O3Tc [P4/nmm, no. 129] was studied in r2SCAN, where its mass per unit volume equals 4.63 g/cm3, its decomposition energy ΔE_d (compound minus competing phases) equals 4 meV per atom, its E_coh equals 5.14 eV atom⁻¹ and its total DOS at the Fermi energy equals 0.25 per eV per atom.

Within r2SCAN, BaF7LaPb [Imm2, no. 44] is found to have a mass per unit volume of 6.40 g/cm3, a decomposition energy ΔE_d (compound minus competing phases) of 42 meV per atom and an E_coh of 5.29 eV atom⁻¹.

Na2ZnBr4 [Pmn21] was studied in r²SCAN+rVV10, where its mass per unit volume equals 3.56 g/cm3 and its E_coh equals 2.83 eV atom⁻¹.

Within r²SCAN+rVV10, H3LaPt [Cmcm, no. 63] is found to have a mass per unit volume of 9.49 g/cm3, a decomposition energy ΔE_d (compound minus competing phases) of 39 meV per atom, an E_coh of 4.14 eV atom⁻¹ and a total DOS at the Fermi energy of 0.35 per eV per atom.

LaCoN [P42/mmc] was studied in r2SCAN, where its mass per unit volume equals 7.05 g/cm3, its decomposition energy ΔE_d (compound minus competing phases) equals 164 meV per atom, its E_coh equals 5.33 eV atom⁻¹ and its total DOS at the Fermi energy equals 0.26 per eV per atom.

BrI2Rb [Pnma, no. 62] was studied in r²SCAN+rVV10, where its mass per unit volume equals 4.45 g/cm3, its decomposition energy ΔE_d (compound minus competing phases) equals -9 meV per atom and its E_coh equals 2.31 eV atom⁻¹.

Within r2SCAN, V2SnC MAX phase [P63/mmc] is found to have a mass per unit volume of 7.16 g/cm3, a decomposition energy ΔE_d (compound minus competing phases) of 44 meV per atom, an E_coh of 5.44 eV atom⁻¹ and a total DOS at the Fermi energy of 0.57 per eV per atom.

Experimentally, O2Zr (P21/c) has a density of 5.83 g/cm³ (monoclinic, theoretical density) and a cohesive energy of 7.63 eV per atom (monoclinic, atomization enthalpy at 298 K, thermochemical cycle). Within r2SCAN, baddeleyite (O2Zr) is found to have a mass per unit volume of 5.78 g/cm3, a decomposition energy ΔE_d (compound minus competing phases) of -364 meV per atom and an E_coh of 7.53 eV atom⁻¹.

Experimentally, HfSe2 (P-3m1) has a density of 7.46 g/cm³. HfSe2 [R-3m, no. 166] was studied in optB86b-vdW, where its mass per unit volume equals 7.26 g/cm3.

NbFeP [Pnma] was studied in r2SCAN, where its mass per unit volume equals 7.91 g/cm3, its decomposition energy ΔE_d (compound minus competing phases) equals -49 meV per atom, its E_coh equals 5.61 eV atom⁻¹ and its total DOS at the Fermi energy equals 0.26 per eV per atom.

Within r2SCAN, Ba3GeTe [Pnma, no. 62] is found to have a mass per unit volume of 4.87 g/cm3, a decomposition energy ΔE_d (compound minus competing phases) of 107 meV per atom, an E_coh of 3.58 eV atom⁻¹ and a total DOS at the Fermi energy of 0.11 per eV per atom.

Within r2SCAN, Pd3Ag5Cd8 [P4/mmm] is found to have a mass per unit volume of 10.11 g/cm3, a decomposition energy ΔE_d (compound minus competing phases) of 4 meV per atom, an E_coh of 2.41 eV atom⁻¹ and a total DOS at the Fermi energy of 0.30 per eV per atom.

Within r²SCAN+rVV10, TlCuTe [Pnma] is found to have a mass per unit volume of 9.07 g/cm3, a decomposition energy ΔE_d (compound minus competing phases) of 51 meV per atom and an E_coh of 3.16 eV atom⁻¹.

Within r2SCAN, B2Ru2Sr [I4/mmm, no. 139] is found to have a mass per unit volume of 6.17 g/cm3, an E_coh of 5.76 eV atom⁻¹ and a total DOS at the Fermi energy of 0.419 per eV per atom.

Within r2SCAN, BaIn2O4 [Fd-3m, no. 227] is found to have a mass per unit volume of 6.36 g/cm3, a decomposition energy ΔE_d (compound minus competing phases) of 65 meV per atom and an E_coh of 4.71 eV atom⁻¹.

Within r²SCAN+rVV10, Br3IZn [Fddd, no. 70] is found to have a mass per unit volume of 4.25 g/cm3, a decomposition energy ΔE_d (compound minus competing phases) of 38 meV per atom and an E_coh of 2.09 eV atom⁻¹.

Within optB86b-vdW, LuZrO3I [C2/m] is found to have a mass per unit volume of 6.83 g/cm3 and a decomposition energy ΔE_d (compound minus competing phases) of 76 meV per atom.

Within r2SCAN, Ca4N2S [Fd-3m, no. 227] is found to have a mass per unit volume of 2.43 g/cm3 and an E_coh of 4.33 eV atom⁻¹.

Within r²SCAN+rVV10, KZnAs [P63/mmc] is found to have a mass per unit volume of 3.87 g/cm3, a decomposition energy ΔE_d (compound minus competing phases) of -100 meV per atom and an E_coh of 2.48 eV atom⁻¹.

Within r2SCAN, AgCdLaP2 [P3m1, no. 156] is found to have a mass per unit volume of 6.21 g/cm3, a decomposition energy ΔE_d (compound minus competing phases) of -22 meV per atom and an E_coh of 3.77 eV atom⁻¹.

Br2CaO4 [Fddd, no. 70] was studied in r2SCAN, where its mass per unit volume equals 4.02 g/cm3, its decomposition energy ΔE_d (compound minus competing phases) equals 221 meV per atom and its E_coh equals 3.09 eV atom⁻¹.

Ni2FeSi [P4/mmm] was studied in r2SCAN, where its mass per unit volume equals 7.73 g/cm3, its decomposition energy ΔE_d (compound minus competing phases) equals 84 meV per atom, its E_coh equals 4.98 eV atom⁻¹ and its total DOS at the Fermi energy equals 0.35 per eV per atom.

BaS3Ti [P6_3mc, no. 186] was studied in r²SCAN+rVV10, where its mass per unit volume equals 4.07 g/cm3, its decomposition energy ΔE_d (compound minus competing phases) equals 6 meV per atom and its E_coh equals 5.25 eV atom⁻¹.

Within r2SCAN, ZrWRe2 [Fm-3m] is found to have a mass per unit volume of 16.42 g/cm3, a decomposition energy ΔE_d (compound minus competing phases) of 102 meV per atom, an E_coh of 7.39 eV atom⁻¹ and a total DOS at the Fermi energy of 0.22 per eV per atom.

Within r2SCAN, Ag2Ba3 [I4/mmm, no. 139] is found to have a mass per unit volume of 5.22 g/cm3, an E_coh of 2.56 eV atom⁻¹ and a total DOS at the Fermi energy of 0.969 per eV per atom.

Within r2SCAN, RuTh2Zn [Fm-3m, no. 225] is found to have a mass per unit volume of 11.27 g/cm3, a decomposition energy ΔE_d (compound minus competing phases) of 191 meV per atom, an E_coh of 5.15 eV atom⁻¹ and a total DOS at the Fermi energy of 0.73 per eV per atom.

CaK2O4Ti [I-4, no. 82] was studied in r2SCAN, where its mass per unit volume equals 2.65 g/cm3 and its E_coh equals 5.21 eV atom⁻¹.

As measured, CO7SiY2 (P-1) has a density of 4.47 g/cm³ (iimoriite-(Y), measured specific gravity, natural mineral). Within r2SCAN, CO7SiY2 [P-1, no. 2] is found to have a mass per unit volume of 4.36 g/cm3, a decomposition energy ΔE_d (compound minus competing phases) of -25 meV per atom and an E_coh of 6.79 eV atom⁻¹.

Al3LiTi2 [Cmmm, no. 65] was studied in PBEsol, where its mass per unit volume equals 3.28 g/cm3 and its total DOS at the Fermi energy equals 0.50 per eV per atom.

Within PBEsol, MgPd2Cd2 [I4/mmm] is found to have a mass per unit volume of 9.07 g/cm3 and a total DOS at the Fermi energy of 0.39 per eV per atom.

Within r²SCAN+rVV10, Br2O4S [Fdd2, no. 43] is found to have a mass per unit volume of 3.31 g/cm3, a decomposition energy ΔE_d (compound minus competing phases) of 73 meV per atom and an E_coh of 3.09 eV atom⁻¹.

As measured, N3Rb (I4/mcm) has a density of 2.79 g/cm³ (tetragonal, 298 K). α-N3Rb was studied in r²SCAN+rVV10, where its mass per unit volume equals 2.94 g/cm3, its decomposition energy ΔE_d (compound minus competing phases) equals -47 meV per atom and its E_coh equals 4.04 eV atom⁻¹.